{"compound": "a-InGaZnO4", "system": "O atom (bonded to 1 In, 1 Ga and 1 Zn; 3.90 Å from the defect) at interstitial H (charge +1; as a hydroxyl; nearest metals Ga at 2.4 Å, Ga at 2.6 Å, In at 2.7 Å, In at 2.8 Å and In at 2.8 Å)", "method": "r2SCAN meta-GGA", "remark": "such values missed their lab check; a learned potential made the glass", "C_Q(¹⁷O) [MHz]": -5.55, "quadrupole asymmetry parameter η": 0.84}